Computed values

Crystal  Case  Theory  Remark  Result
amorphous SiO2 with a surface OH density of 4.1 nm⁻²  reaction O-H* + SiH3Cl → O-SiH3* + HCl (first ligand exchange), lateral cell size 1.45 nm²  transition-state theory on HSE06-D3(BJ)//r2SCAN+rVV10 with a ωB97M-V cluster correction  r2SCAN+rVV10 missed its lab check on barriers; one patch of a glass that a learned potential made  log10 of the rate of crossing the barrier in s⁻¹ (from the gas at 1 Torr, per free site, 100 °C) -6.4; log10 of the rate of crossing the barrier in s⁻¹ (from the gas at 1 Torr, per free site, 200 °C) -4.9; log10 of the rate of crossing the barrier in s⁻¹ (from the gas at 1 Torr, per free site, 300 °C) -3.8; log10 of the rate of crossing the barrier in s⁻¹ (from the gas at 1 Torr, per free site, 400 °C) -3.1; log10 of the rate constant of crossing the barrier in s⁻¹ (from the adsorbed state, 100 °C) -3.8; log10 of the rate constant of crossing the barrier in s⁻¹ (from the adsorbed state, 200 °C) -0.6
Ge(111), with one F on each top Ge atom  etch step Cl2(g) → Cl (on a further Ge) + Cl (on a further Ge), with the surface's Ge-Ge and Ge-Ge parted, and Ge-F formed (the first reaction of Cl2 near the Ge-Ge back bond of (*Ge)GeF3; once the site has reacted with 2 F2), 1.25 nm² cell  transition-state theory on RPBE//r2SCAN+rVV10  r2SCAN+rVV10 missed its lab check on barriers; an adsorbed atom starts beneath the surface; another bond may react more easily  log10 of the rate of crossing the barrier in s⁻¹ (from the gas at 1 Torr, per free site, 25 °C) -22.4; log10 of the rate of crossing the barrier in s⁻¹ (from the gas at 1 Torr, per free site, 250 °C) -11.8; log10 of the rate of crossing the barrier in s⁻¹ (from the gas at 1 Torr, per free site, 600 °C) -5.9
hydrogen-passivated Si(100)-2×1 surface with one hydrogen atom on each dimer atom  etch step (*Si)2(*SiH)Si• + SF4(g) → (*Si)2(*SiH)SiF + SF3(g) (the dangling bond taking F from SF4), 1.18 nm² slab model  transition-state theory on r2SCAN+rVV10  this method missed its lab check on barriers; semilocal DFT tends to lower or remove radicals' barriers  log10 of the rate of crossing the barrier in s⁻¹ (from the gas at 1 Torr, per free site, 25 °C) 3.7; log10 of the rate of crossing the barrier in s⁻¹ (from the gas at 1 Torr, per free site, 250 °C) 2.9; log10 of the rate of crossing the barrier in s⁻¹ (from the gas at 1 Torr, per free site, 600 °C) 2.7; log10 of the rate constant of crossing the barrier in s⁻¹ (from the adsorbed state, 25 °C) 5.3; log10 of the rate constant of crossing the barrier in s⁻¹ (from the adsorbed state, 250 °C) 8.7; log10 of the rate constant of crossing the barrier in s⁻¹ (from the adsorbed state, 600 °C) 10.5
H/Si0.5Ge0.5(100)-(2×1) at a coverage of one H on each dimer atom  etch step (*GeH)(*Si)2SiH + Cl2(g) → (*Si)2SiHCl + *GeHCl (Cl2 breaking the Si-Ge dimer bond), target Si bound before the step to H at 1.49 Å, Ge at 2.46 Å and two Si neighbours at 2.35 and 2.36 Å, 2.46 Å bond severed, in-plane cell area 1.22 nm²  transition-state theory on RPBE//r2SCAN+rVV10  r2SCAN+rVV10 missed its lab check on barriers; a lower path may exist; for an etchant aimed at that atom, though a free one may go elsewhere; one random arrangement of the alloy  log10 of the rate of crossing the barrier in s⁻¹ (from the gas at 1 Torr, per free site, 25 °C) -5.8; log10 of the rate of crossing the barrier in s⁻¹ (from the gas at 1 Torr, per free site, 250 °C) -2.0; log10 of the rate of crossing the barrier in s⁻¹ (from the gas at 1 Torr, per free site, 600 °C) 0.2
hydroxylated bixbyite In2O3(111) surface with a bridging OH density of 3.4 nm⁻²  reaction O-GaEt2* + H2O → O-GaEt(OH)* + C2H6 (co-reactant's ligand exchange; following O-H* + GaEt3 → O-GaEt2* + C2H6; the grafted Ga is bonded to one O and one OH of the surface), lateral cell area of 1.78 nm²  transition-state theory on ωB97M-V//r2SCAN+rVV10  r2SCAN+rVV10 missed its lab check on barriers; a higher saddle may lie on the way; the barrier may be largely the molecule's release from another site  log10 of the rate of crossing the barrier in s⁻¹ (from the gas at 1 Torr, per free site, 200 °C) -2.1; log10 of the rate of crossing the barrier in s⁻¹ (from the gas at 1 Torr, per free site, 300 °C) -1.4; log10 of the rate of crossing the barrier in s⁻¹ (from the gas at 1 Torr, per free site, 400 °C) -0.9; log10 of the rate constant of crossing the barrier in s⁻¹ (from the adsorbed state, 100 °C) -5.3; log10 of the rate constant of crossing the barrier in s⁻¹ (from the adsorbed state, 200 °C) -1.4; log10 of the rate constant of crossing the barrier in s⁻¹ (from the adsorbed state, 300 °C) 1.1
β-Si3N4(0001) surface with 6.0 NH2/nm² and 6.0 NH/nm²  reaction N-Ti(NMe2)3* + N2H4 → N-Ti(NMe2)2(NHNH2)* + HNMe2 (co-reactant's ligand exchange; following N-H* + Ti(NMe2)4 → N-Ti(NMe2)3* + HNMe2; the grafted Ti is bonded to one NH of the surface), lateral cell size 1.50 nm²  transition-state theory on RPBE//r2SCAN+rVV10  r2SCAN+rVV10 missed its lab check on barriers  log10 of the rate of crossing the barrier in s⁻¹ (from the gas at 1 Torr, per free site, 100 °C) -11.5; log10 of the rate of crossing the barrier in s⁻¹ (from the gas at 1 Torr, per free site, 200 °C) -8.7; log10 of the rate of crossing the barrier in s⁻¹ (from the gas at 1 Torr, per free site, 300 °C) -6.8; log10 of the rate of crossing the barrier in s⁻¹ (from the gas at 1 Torr, per free site, 400 °C) -5.4
bare monoclinic WO3(001)  reaction TiCl4 → TiCl3* + Cl* (dissociative adsorption), 1.08 nm² cell  transition-state theory on rev-vdW-DF2//r2SCAN+rVV10  r2SCAN+rVV10 missed its lab check on barriers  log10 of the rate of crossing the barrier in s⁻¹ (from the gas at 1 Torr, per free site, 200 °C) 4.0; log10 of the rate of crossing the barrier in s⁻¹ (from the gas at 1 Torr, per free site, 300 °C) 3.3; log10 of the rate of crossing the barrier in s⁻¹ (from the gas at 1 Torr, per free site, 400 °C) 2.9; log10 of the rate constant of crossing the barrier in s⁻¹ (from the adsorbed state, 100 °C) 7.0; log10 of the rate constant of crossing the barrier in s⁻¹ (from the adsorbed state, 200 °C) 8.2; log10 of the rate constant of crossing the barrier in s⁻¹ (from the adsorbed state, 300 °C) 9.0
clean GaN(000-1) 2x2, Ga adatom model  reaction NH2N(CH3)2(g) → NH2* + N(CH3)2* (dissociative adsorption; NH2 goes to the N rest atom and N(CH3)2 to the Ga adatom) at an adatom and the nearest rest atom (bare Ga and bare N), lateral cell area of 1.05 nm²  transition-state theory on r2SCAN+rVV10  this method missed its lab check on barriers  log10 of the rate of crossing the barrier in s⁻¹ (from the gas at 1 Torr, per free site, 700 °C) 3.3; log10 of the rate of crossing the barrier in s⁻¹ (from the gas at 1 Torr, per free site, 900 °C) 3.0; log10 of the rate of crossing the barrier in s⁻¹ (from the gas at 1 Torr, per free site, 1100 °C) 2.7; log10 of the rate constant of crossing the barrier in s⁻¹ (from the adsorbed state, 700 °C) 5.0; log10 of the rate constant of crossing the barrier in s⁻¹ (from the adsorbed state, 900 °C) 6.3; log10 of the rate constant of crossing the barrier in s⁻¹ (from the adsorbed state, 1100 °C) 7.3
hydroxylated m-HfO2(-111), OH_t = 2.3 nm⁻² and OH_br = 2.3 nm⁻² (t = terminal, br = bridging)  reaction O-H* + InMe3 → O-InMe2* + CH4 (first ligand exchange), lateral cell area of 1.31 nm²  transition-state theory on HSE06-D3(BJ)//r2SCAN+rVV10  r2SCAN+rVV10 missed its lab check on barriers  log10 of the rate of crossing the barrier in s⁻¹ (from the gas at 1 Torr, per free site, 400 °C) 4.1; log10 of the rate constant of crossing the barrier in s⁻¹ (from the adsorbed state, 100 °C) 4.6; log10 of the rate constant of crossing the barrier in s⁻¹ (from the adsorbed state, 200 °C) 6.4; log10 of the rate constant of crossing the barrier in s⁻¹ (from the adsorbed state, 300 °C) 7.6; log10 of the rate constant of crossing the barrier in s⁻¹ (from the adsorbed state, 400 °C) 8.5
1 ML H on diamond(111), i.e. one H atom per top-layer C atom  etch step (*C)3CH + H2O(g) → (*C)2CH(OH) + *CH (H2O breaking the C-C back bond), 0.88 nm² slab model  transition-state theory on rev-vdW-DF2//r2SCAN+rVV10  r2SCAN+rVV10 missed its lab check on barriers  log10 of the rate of crossing the barrier in s⁻¹ (from the gas at 1 Torr, per free site, 25 °C) -101.6; log10 of the rate of crossing the barrier in s⁻¹ (from the gas at 1 Torr, per free site, 250 °C) -56.7; log10 of the rate of crossing the barrier in s⁻¹ (from the gas at 1 Torr, per free site, 600 °C) -32.7; log10 of the rate constant of crossing the barrier in s⁻¹ (from the adsorbed state, 25 °C) -95.9
LaF3 (0001)  ligand transfer F* + Ga(CH3)3 → CH3* + GaF(CH3)2, which hands CH3 to a top La atom (originally bonded to 9 F), A = 1.33 nm² per surface cell  transition-state theory on RPBE//r2SCAN+rVV10  r2SCAN+rVV10 missed its lab check on barriers; a higher saddle may lie on the way; a lower path may exist  log10 of the rate of crossing the barrier in s⁻¹ (from the gas at 1 Torr, per free site, 150 °C) -23.9; log10 of the rate of crossing the barrier in s⁻¹ (from the gas at 1 Torr, per free site, 250 °C) -19.5; log10 of the rate of crossing the barrier in s⁻¹ (from the gas at 1 Torr, per free site, 350 °C) -16.5
h-BN monolayer  reaction ZnEt2 → ZnEt* + Et* (dissociative adsorption), lateral cell size 1.35 nm²  transition-state theory on RPBE//r2SCAN+rVV10  r2SCAN+rVV10 missed its lab check on barriers  log10 of the rate of crossing the barrier in s⁻¹ (from the gas at 1 Torr, per free site, 100 °C) -29.1; log10 of the rate of crossing the barrier in s⁻¹ (from the gas at 1 Torr, per free site, 200 °C) -22.9; log10 of the rate of crossing the barrier in s⁻¹ (from the gas at 1 Torr, per free site, 300 °C) -18.9; log10 of the rate of crossing the barrier in s⁻¹ (from the gas at 1 Torr, per free site, 400 °C) -16.1
tetragonal SrTiO3(001) (clean, SrO-terminated)  etch step CF3I(g) → CF3 (on 1 O and 2 Sr) + I (on 2 Sr), with the surface's Ti-O, Sr-O and Sr-O parted (CF3I breaking its C-I bond), A = 1.21 nm² per surface cell  transition-state theory on r2SCAN+rVV10  not checked against measurements  log10 of the rate of crossing the barrier in s⁻¹ (from the gas at 1 Torr, per free site, 250 °C) -5.9; log10 of the rate of crossing the barrier in s⁻¹ (from the gas at 1 Torr, per free site, 600 °C) -2.6; log10 of the rate constant of crossing the barrier in s⁻¹ (from the adsorbed state, 25 °C) -15.5; log10 of the rate constant of crossing the barrier in s⁻¹ (from the adsorbed state, 250 °C) -3.3; log10 of the rate constant of crossing the barrier in s⁻¹ (from the adsorbed state, 600 °C) 3.2
amorphous Al2O3 with 7.2×10¹⁴ F atoms/cm²  ligand transfer F* + B(CH3)3 → CH3* + BF(CH3)2, which hands CH3 to a top Al atom (originally bonded to 2 O and 2 F), A = 1.11 nm² per surface cell  transition-state theory on ωB97M-V//r2SCAN+rVV10  r2SCAN+rVV10 missed its lab check on barriers; one patch of a glass that a learned potential made; the products lie above the transition state; the surface is metastable, as it has a lower form  log10 of the rate of crossing the barrier in s⁻¹ (from the gas at 1 Torr, per free site, 150 °C) -3.3; log10 of the rate of crossing the barrier in s⁻¹ (from the gas at 1 Torr, per free site, 250 °C) -2.7; log10 of the rate of crossing the barrier in s⁻¹ (from the gas at 1 Torr, per free site, 350 °C) -2.3; log10 of the rate constant of crossing the barrier in s⁻¹ (from the adsorbed state, 150 °C) 3.1; log10 of the rate constant of crossing the barrier in s⁻¹ (from the adsorbed state, 250 °C) 4.6; log10 of the rate constant of crossing the barrier in s⁻¹ (from the adsorbed state, 350 °C) 5.6
clean InAs(001) β2(2×4)  reaction H2S(g) → SH* + H* (dissociative adsorption; SH goes to the In atom and H to the As atom) at a threefold atom at the trench's edge and the dimer atom that it bears (bare In and bare As), lateral cell area of 2.96 nm²  transition-state theory on RPBE//r2SCAN+rVV10  r2SCAN+rVV10 missed its lab check on barriers  log10 of the rate of crossing the barrier in s⁻¹ (from the gas at 1 Torr, per free site, 400 °C) -1.0; log10 of the rate of crossing the barrier in s⁻¹ (from the gas at 1 Torr, per free site, 550 °C) -0.3; log10 of the rate of crossing the barrier in s⁻¹ (from the gas at 1 Torr, per free site, 700 °C) 0.2
fluorinated β-Ga2O3(010), with 11.6 F per nm²  ligand transfer F* + SiF3Cl → Cl* + SiF4, which hands Cl to a top Ga atom (originally bonded to 3 F and 2 O), 1.37 nm² cell  transition-state theory on RPBE//r2SCAN+rVV10  r2SCAN+rVV10 missed its lab check on barriers; the barrier may be largely the molecule's release from another site; the surface is metastable, as it has a lower form  log10 of the rate of crossing the barrier in s⁻¹ (from the gas at 1 Torr, per free site, 150 °C) -12.3; log10 of the rate of crossing the barrier in s⁻¹ (from the gas at 1 Torr, per free site, 250 °C) -10.0; log10 of the rate of crossing the barrier in s⁻¹ (from the gas at 1 Torr, per free site, 350 °C) -8.4
amorphous HfOF2  ligand transfer F* + SiCl2(CH3)2 → Cl* + SiFCl(CH3)2, which hands Cl to a top Hf atom (originally bonded to 6 F), 1.39 nm² cell  transition-state theory on rev-vdW-DF2//r2SCAN+rVV10  r2SCAN+rVV10 missed its lab check on barriers; one site of one small amorphous model; the barrier may be largely the molecule's release from another site  log10 of the rate of crossing the barrier in s⁻¹ (from the gas at 1 Torr, per free site, 150 °C) -3.9; log10 of the rate of crossing the barrier in s⁻¹ (from the gas at 1 Torr, per free site, 250 °C) -3.2; log10 of the rate of crossing the barrier in s⁻¹ (from the gas at 1 Torr, per free site, 350 °C) -2.6; log10 of the rate constant of crossing the barrier in s⁻¹ (from the adsorbed state, 150 °C) 0.7; log10 of the rate constant of crossing the barrier in s⁻¹ (from the adsorbed state, 250 °C) 2.8; log10 of the rate constant of crossing the barrier in s⁻¹ (from the adsorbed state, 350 °C) 4.2
bare InP(110)  reaction NH3(g) → NH2* + H* (dissociative adsorption; NH2 goes to the In atom and H to the P atom) at two bonded surface atoms (bare In and bare P), lateral cell size 1.47 nm²  transition-state theory on r2SCAN+rVV10  this method missed its lab check on barriers  log10 of the rate of crossing the barrier in s⁻¹ (from the gas at 1 Torr, per free site, 400 °C) -3.1; log10 of the rate of crossing the barrier in s⁻¹ (from the gas at 1 Torr, per free site, 550 °C) -2.1; log10 of the rate of crossing the barrier in s⁻¹ (from the gas at 1 Torr, per free site, 700 °C) -1.4; log10 of the rate constant of crossing the barrier in s⁻¹ (from the adsorbed state, 400 °C) -1.8; log10 of the rate constant of crossing the barrier in s⁻¹ (from the adsorbed state, 550 °C) 0.8; log10 of the rate constant of crossing the barrier in s⁻¹ (from the adsorbed state, 700 °C) 2.6
amorphous Si2N2O with 1.7 NH2, 3.4 OH and 3.4 NH per nm²  etch step (*O)SiF3 + HF(g) → *OH + SiF4(g) (HF breaking the last Si-O back bond, with a neighbouring group of the surface as the proton's relay; once the site has reacted with 2 HF; the site also has a dative bond to *NH2), at the Si that starts bonded to F at 1.64, F at 1.64, F at 1.67, N at 1.74 and O at 1.77 Å, whose 1.77 Å bond breaks, 1.18 nm² cell  transition-state theory on HSE06-D3(BJ)//r2SCAN+rVV10  r2SCAN+rVV10 missed its lab check on barriers; a higher saddle may lie on the way; its edge-sharing tetrahedra may be unusually reactive; one patch of a glass that a learned potential made; one site of one small amorphous model; other bonds change too; the reference surface relaxed to a lower form; the surface is metastable, as it has a lower form  log10 of the rate of crossing the barrier in s⁻¹ (from the gas at 1 Torr, per free site, 250 °C) -5.1; log10 of the rate of crossing the barrier in s⁻¹ (from the gas at 1 Torr, per free site, 600 °C) -2.1; log10 of the rate constant of crossing the barrier in s⁻¹ (from the adsorbed state, 25 °C) -12.2; log10 of the rate constant of crossing the barrier in s⁻¹ (from the adsorbed state, 250 °C) -1.7; log10 of the rate constant of crossing the barrier in s⁻¹ (from the adsorbed state, 600 °C) 3.8
Pt(111) clean surface  reaction H2O → OH* + H* (dissociative adsorption), lateral cell area of 1.07 nm²  transition-state theory on r2SCAN+rVV10  this method missed its lab check on barriers; its electronic state is in doubt  log10 of the rate of crossing the barrier in s⁻¹ (from the gas at 1 Torr, per free site, 100 °C) -2.0; log10 of the rate of crossing the barrier in s⁻¹ (from the gas at 1 Torr, per free site, 200 °C) -1.1; log10 of the rate of crossing the barrier in s⁻¹ (from the gas at 1 Torr, per free site, 300 °C) -0.5; log10 of the rate of crossing the barrier in s⁻¹ (from the gas at 1 Torr, per free site, 400 °C) 0.0; log10 of the rate constant of crossing the barrier in s⁻¹ (from the adsorbed state, 100 °C) 1.2; log10 of the rate constant of crossing the barrier in s⁻¹ (from the adsorbed state, 200 °C) 3.4